ordered W$_{0.5}$Mo$_{0.5}$O$_{3}$ in #4, uniaxial [010] strain of -2.25%; PET-MAD-S 1.6 (machine-learned potential); energy relative to the unstrained cell: 1.342 meV/atom; uniaxial stress, positive in tension: -2.836 GPa
AgAlS$_{2}$ in #156, uniaxial [1$\bar{1}$00] strain of +1%; PET-MAD-S 1.6 (machine-learned potential); energy relative to the unstrained cell: 0.544 meV/atom; uniaxial stress, positive in tension: 0.912 GPa
ordered Sn$_{1.5}$Ge$_{1.5}$N$_{4}$ in #166, (0001)-plane biaxial strain: +0.75%; DFT-PBEsol; energy relative to the unstrained cell: 1.727 meV/atom; mean in-plane stress, positive in tension: 3.373 GPa
wurtzite CdO, (11$\bar{2}$0)-plane biaxial strain: +2%; DFT-PBE; energy relative to the unstrained cell: 3.781 meV/atom; mean in-plane stress, positive in tension: 1.857 GPa
ordered Ge$_{0.625}$Si$_{0.375}$ in #156, [11$\bar{2}$0] axis strained by +1%, remaining dimensions unchanged; PET-OMAD-S (machine-learned potential); energy relative to the unstrained cell: 0.872 meV/atom; uniaxial stress, positive in tension: 1.309 GPa
ordered AlAs$_{0.875}$Sb$_{0.125}$ in #6, uniaxial [010] strain of +2.4%; MACE-MPA-0 (machine-learned potential); energy relative to the unstrained cell: 3.671 meV/atom; uniaxial stress, positive in tension: 2.040 GPa
CuTaS$_{3}$ in #62, (001)-plane biaxial strain: -1.2%; DFT-PBEsol; energy relative to the unstrained cell: 2.314 meV/atom; mean in-plane stress, positive in tension: -1.526 GPa
TbNi4Si in #65, (001) in-plane biaxial strain of -1%; PET-OMat-S (machine-learned potential); energy relative to the unstrained cell: 2.199 meV/atom; mean in-plane stress, positive in tension: -2.671 GPa
HfTiV$_{2}$O$_{8}$ in #35, (010)-plane biaxial strain: +2%; PET-OMat-S (machine-learned potential); energy relative to the unstrained cell: 14.21 meV/atom; mean in-plane stress, positive in tension: 9.939 GPa
olivine-type LiCdPO$_{4}$, uniaxial [100] strain of -0.75%; PET-OMAD-S (machine-learned potential); energy relative to the unstrained cell: 0.132 meV/atom; uniaxial stress, positive in tension: -0.521 GPa
anatase TiO$_{2}$, (110)-plane biaxial strain: -1%; RPBE; energy relative to the unstrained cell: 1.474 meV/atom; mean in-plane stress, positive in tension: -1.999 GPa
KCl, (001) plane strained biaxially by -3.6%, remaining dimensions unchanged; MACE-MPA-0 (machine-learned potential); energy relative to the unstrained cell: 12.38 meV/atom; mean in-plane stress, positive in tension: -1.877 GPa
ordered InP$_{0.2}$As$_{0.8}$ in #82, (001)-plane biaxial strain: +2%; DFT-PBEsol; energy relative to the unstrained cell: 4.825 meV/atom; mean in-plane stress, positive in tension: 1.402 GPa
SnGeSeTe in Pm, +0.8% uniaxial strain along [010]; rev-vdW-DF2; energy relative to the unstrained cell: 0.225 meV/atom; uniaxial stress, positive in tension: 0.342 GPa
Si$_{6}$GeSn$_{5}$ in #156, (0001) plane strained biaxially by -3%, remaining dimensions unchanged; DFT-PBEsol; energy relative to the unstrained cell: 24.69 meV/atom; mean in-plane stress, positive in tension: -5.218 GPa
B1 ZnO, (001)-plane biaxial strain: +1%; WC (remark: doubtful: it includes the strain energy of another functional's geometry); energy relative to the unstrained cell: 1.796 meV/atom